Simulation summary

crystal, space group, system, theory, result
La2IrCuC, P4/mmm, -, PBEsol, "resistivity times mean free path, ρλ (in the basal plane) 18.41 10⁻¹⁶ Ω m²; resistivity times mean free path, ρλ (along c) 15.35 10⁻¹⁶ Ω m²; Poisson's ratio (Hill average) 0.318; longitudinal speed of sound in a polycrystal 4.360 km/s; transverse speed of sound in a polycrystal 2.253 km/s; elastic Debye temperature 271.8 K"
Au3Pd2In, P-6m2, -, PBEsol, "resistivity times mean free path, ρλ (in the basal plane) 9.131 10⁻¹⁶ Ω m²; resistivity times mean free path, ρλ (along c) 15.57 10⁻¹⁶ Ω m²; Poisson's ratio (Hill average) 0.397; longitudinal speed of sound in a polycrystal 3.639 km/s; transverse speed of sound in a polycrystal 1.507 km/s; elastic Debye temperature 198.2 K"
Mo2SnC, P-6m2, -, r2SCAN, "resistivity times mean free path, ρλ (in the basal plane) 6.898 10⁻¹⁶ Ω m²; resistivity times mean free path, ρλ (along c) 14.04 10⁻¹⁶ Ω m²"
LaY2Cd, P4/mmm, with the lattice vectors of LaY2In, PBEsol, "resistivity times mean free path, ρλ (in the basal plane) 12.71 10⁻¹⁶ Ω m²; resistivity times mean free path, ρλ (along c) 14.07 10⁻¹⁶ Ω m²"
Ti2CSb, R-3m, -, r2SCAN, "resistivity times mean free path, ρλ (in the basal plane) 6.851 10⁻¹⁶ Ω m²; resistivity times mean free path, ρλ (along c) 17.91 10⁻¹⁶ Ω m²"
TiAl2Si, I-4m2, -, r2SCAN, "resistivity times mean free path, ρλ (in the basal plane) 44.80 10⁻¹⁶ Ω m²; resistivity times mean free path, ρλ (along c) 77.13 10⁻¹⁶ Ω m²"
Ca3Ag, P-6m2, -, PBEsol, "resistivity times mean free path, ρλ (in the basal plane) 21.43 10⁻¹⁶ Ω m²; resistivity times mean free path, ρλ (along c) 15.36 10⁻¹⁶ Ω m²; Poisson's ratio (Hill average) 0.330; longitudinal speed of sound in a polycrystal 3.432 km/s; transverse speed of sound in a polycrystal 1.728 km/s; elastic Debye temperature 177.5 K"
BaMg2CdGa, I4mm, -, PBEsol, "resistivity times mean free path, ρλ (in the basal plane) 17.94 10⁻¹⁶ Ω m²; resistivity times mean free path, ρλ (along c) 15.74 10⁻¹⁶ Ω m²; Poisson's ratio (Hill average) 0.281; longitudinal speed of sound in a polycrystal 3.718 km/s; transverse speed of sound in a polycrystal 2.052 km/s; elastic Debye temperature 227.8 K"
BaPt2Ni, R-3m, -, r2SCAN, "resistivity times mean free path, ρλ (in the basal plane) 8.192 10⁻¹⁶ Ω m²; resistivity times mean free path, ρλ (along c) 131.7 10⁻¹⁶ Ω m²"
Hf2PdIn, P4/mmm, on the lattice of Hf2CuIn, r2SCAN, "resistivity times mean free path, ρλ (in the basal plane) 10.85 10⁻¹⁶ Ω m²; resistivity times mean free path, ρλ (along c) 12.74 10⁻¹⁶ Ω m²"
Ti3Ru, P4/mmm, -, PBEsol, "resistivity times mean free path, ρλ (in the basal plane) 6.967 10⁻¹⁶ Ω m²; resistivity times mean free path, ρλ (along c) 11.29 10⁻¹⁶ Ω m²"
fluorite-type CoSi2, Fm-3m, -1% uniaxial deformation along [111], r2SCAN, "resistivity times mean free path, ρλ (in the basal plane) 9.431 10⁻¹⁶ Ω m²; resistivity times mean free path, ρλ (along c) 9.268 10⁻¹⁶ Ω m²; energy relative to the unstrained cell 1.082 meV/atom; uniaxial stress, positive in tension -2.862 GPa"
AlB, R-3m, -, PBEsol, "resistivity times mean free path, ρλ (in the basal plane) 7.409 10⁻¹⁶ Ω m²; resistivity times mean free path, ρλ (along c) 8.291 10⁻¹⁶ Ω m²"
HfRuPdGa, I-4m2, -, r2SCAN, "resistivity times mean free path, ρλ (in the basal plane) 107.8 10⁻¹⁶ Ω m²; resistivity times mean free path, ρλ (along c) 5.978 10⁻¹⁶ Ω m²"
Ni4BP, P4/mmm, -, PBEsol, "resistivity times mean free path, ρλ (in the basal plane) 10.28 10⁻¹⁶ Ω m²; resistivity times mean free path, ρλ (along c) 5.666 10⁻¹⁶ Ω m²; Poisson's ratio (Hill average) 0.357; longitudinal speed of sound in a polycrystal 6.641 km/s; transverse speed of sound in a polycrystal 3.134 km/s; elastic Debye temperature 480.8 K"
LaZr2Zn, P4/mmm, -, r2SCAN, "resistivity times mean free path, ρλ (in the basal plane) 15.61 10⁻¹⁶ Ω m²; resistivity times mean free path, ρλ (along c) 26.68 10⁻¹⁶ Ω m²"
VPdSi2, P4/mmm, -, r2SCAN, "resistivity times mean free path, ρλ (in the basal plane) 7.542 10⁻¹⁶ Ω m²; resistivity times mean free path, ρλ (along c) 10.32 10⁻¹⁶ Ω m²"
LaLiAuAg, R3m, with the lattice vectors of LaPdAuAg, PBEsol, "resistivity times mean free path, ρλ (in the basal plane) 17.29 10⁻¹⁶ Ω m²"
La2NiSi, R3m, -, PBEsol, "resistivity times mean free path, ρλ (in the basal plane) 22.07 10⁻¹⁶ Ω m²; Poisson's ratio (Hill average) 0.226; longitudinal speed of sound in a polycrystal 3.837 km/s; transverse speed of sound in a polycrystal 2.283 km/s; elastic Debye temperature 271.0 K"
Al2Sc2Zr, I4/mmm, -, PBEsol, "resistivity times mean free path, ρλ (in the basal plane) 8.166 10⁻¹⁶ Ω m²; resistivity times mean free path, ρλ (along c) 18.62 10⁻¹⁶ Ω m²; Poisson's ratio (Hill average) 0.290; longitudinal speed of sound in a polycrystal 5.731 km/s; transverse speed of sound in a polycrystal 3.114 km/s; elastic Debye temperature 381.2 K"
CaRhSi3, I4mm, -, PBEsol, "resistivity times mean free path, ρλ (in the basal plane) 16.25 10⁻¹⁶ Ω m²; resistivity times mean free path, ρλ (along c) 13.38 10⁻¹⁶ Ω m²; Poisson's ratio (Hill average) 0.334; longitudinal speed of sound in a polycrystal 6.129 km/s; transverse speed of sound in a polycrystal 3.059 km/s; elastic Debye temperature 398.3 K"
RuCuAl4, R-3m, -, PBEsol, "resistivity times mean free path, ρλ (in the basal plane) 9.439 10⁻¹⁶ Ω m²; resistivity times mean free path, ρλ (along c) 22.89 10⁻¹⁶ Ω m²; Poisson's ratio (Hill average) 0.314; longitudinal speed of sound in a polycrystal 6.117 km/s; transverse speed of sound in a polycrystal 3.187 km/s; elastic Debye temperature 419.5 K"
Ba2Ag, I4/mmm, -, r2SCAN, "resistivity times mean free path, ρλ (in the basal plane) 19.18 10⁻¹⁶ Ω m²; resistivity times mean free path, ρλ (along c) 25.94 10⁻¹⁶ Ω m²"
MgScPt, I4mm, with the lattice vectors of MgScNi, PBEsol, "resistivity times mean free path, ρλ (in the basal plane) 12.57 10⁻¹⁶ Ω m²; resistivity times mean free path, ρλ (along c) 9.312 10⁻¹⁶ Ω m²"
IrCu2Al3, P-3m1, -, PBEsol, "resistivity times mean free path, ρλ (in the basal plane) 10.75 10⁻¹⁶ Ω m²; resistivity times mean free path, ρλ (along c) 14.37 10⁻¹⁶ Ω m²; Poisson's ratio (Hill average) 0.333; longitudinal speed of sound in a polycrystal 5.442 km/s; transverse speed of sound in a polycrystal 2.724 km/s; elastic Debye temperature 386.0 K"
IrNi2InB, P4/mmm, -, PBEsol, "resistivity times mean free path, ρλ (in the basal plane) 11.73 10⁻¹⁶ Ω m²; resistivity times mean free path, ρλ (along c) 13.32 10⁻¹⁶ Ω m²; Poisson's ratio (Hill average) 0.369; longitudinal speed of sound in a polycrystal 5.005 km/s; transverse speed of sound in a polycrystal 2.277 km/s; elastic Debye temperature 329.4 K"
Sc2HfIn3, P4/mmm, -, PBEsol, "resistivity times mean free path, ρλ (in the basal plane) 12.22 10⁻¹⁶ Ω m²; resistivity times mean free path, ρλ (along c) 23.86 10⁻¹⁶ Ω m²; Poisson's ratio (Hill average) 0.264; longitudinal speed of sound in a polycrystal 4.295 km/s; transverse speed of sound in a polycrystal 2.432 km/s; elastic Debye temperature 290.8 K"
HfAl2Si, I4/mmm, -, r2SCAN, "resistivity times mean free path, ρλ (in the basal plane) 13.98 10⁻¹⁶ Ω m²; resistivity times mean free path, ρλ (along c) 11.06 10⁻¹⁶ Ω m²"
Ta5Rh, P4/mmm, -, PBEsol, "resistivity times mean free path, ρλ (in the basal plane) 7.057 10⁻¹⁶ Ω m²; resistivity times mean free path, ρλ (along c) 16.92 10⁻¹⁶ Ω m²; Poisson's ratio (Hill average) 0.366; longitudinal speed of sound in a polycrystal 4.367 km/s; transverse speed of sound in a polycrystal 2.009 km/s; elastic Debye temperature 262.5 K"
BaAl2AuZn, I4mm, -, PBEsol, "resistivity times mean free path, ρλ (in the basal plane) 11.53 10⁻¹⁶ Ω m²; resistivity times mean free path, ρλ (along c) 19.91 10⁻¹⁶ Ω m²; Poisson's ratio (Hill average) 0.291; longitudinal speed of sound in a polycrystal 3.876 km/s; transverse speed of sound in a polycrystal 2.104 km/s; elastic Debye temperature 249.7 K"
Y5Zn, P4/mmm, -, PBEsol, "resistivity times mean free path, ρλ (in the basal plane) 13.68 10⁻¹⁶ Ω m²; resistivity times mean free path, ρλ (along c) 35.47 10⁻¹⁶ Ω m²; Poisson's ratio (Hill average) 0.248; longitudinal speed of sound in a polycrystal 4.060 km/s; transverse speed of sound in a polycrystal 2.351 km/s; elastic Debye temperature 256.0 K"
YSc2S3, P-3m1, -, PBEsol, "resistivity times mean free path, ρλ (in the basal plane) 10.00 10⁻¹⁶ Ω m²; resistivity times mean free path, ρλ (along c) 9.387 10⁻¹⁶ Ω m²; Poisson's ratio (Hill average) 0.277; longitudinal speed of sound in a polycrystal 6.587 km/s; transverse speed of sound in a polycrystal 3.656 km/s; elastic Debye temperature 461.5 K"